DFT results

According to HSE, a Pd atom occupying a Hf lattice site in monoclinic hafnium oxide (P2<sub>1</sub>/c, no. 14) (charge -3, spin 1/2, about C1 symmetry, nucleus: Hf with 7 O at 2.05 to 2.32 Å, 2.91 Å from the atom with the most spin) (remark: hardly checked against measurements for such a metal; the isotropic part lacks core polarization) has a ¹⁷⁷Hf isotropic hyperfine parameter a<sub>iso</sub> of -4.15 MHz and a ¹⁷⁷Hf anisotropic hyperfine parameter b (A∥ = a + 2b) of 0.23 MHz.